Simulation summary

Task: estimate the HISS result for MoW₄ [I4/m, no. 87].
Answer: calculated electronic band gap 0.0 eV

Task: estimate the r²SCAN result for the (10-10) surface of MgZn5Se4Te2 [P31m] (18.5 Å film).
Answer: E_vac − E_CBM 3.6 eV

Q: What does r²SCAN give for Si on the Ge site (site 2 of 3) in Ge₄LaRh₂Y [C2/m, no. 12] (on 1 of 16 sublattice sites)?
A: The b lattice parameter is 8.902 Å, the c-axis length is 4.359 Å, the ⟨dNN⟩ (dopant site, 3-fold coordination) is 2.481 Å and the volumetric strain based on volume per atom is -0.388 %.

Q: What does PBEsol+DMFT give for Mo on the Si site (site 5 of 5) in 15R-CSi (5% Mo-doped)?
A: The largest local d moment surviving at long times in the paramagnet is 1.561 μ_B and the largest equal-time local magnetic moment of any d shell is 2.173 μ_B.